Formula & Space group & System & Functional & Distance from the W atom to its nearest neighbour, O (charge +4) [Å] & Displacement of the W atom from the lattice site (charge +4) [Å] & Distance from the W atom to its nearest neighbour, O (charge +3) [Å] & Displacement of the W atom from the lattice site (charge +3) [Å] & Distance from the W atom to its nearest neighbour, O (charge +2) [Å] & Displacement of the W atom from the lattice site (charge +2) [Å] \\
\hline
wurtzite BeO & P6$_{3}$mc & W$_\text{Be}$ center & HSE06 & 1.78 & 0.24 & 1.77 & 0.29 & 1.88 & 0.27 \\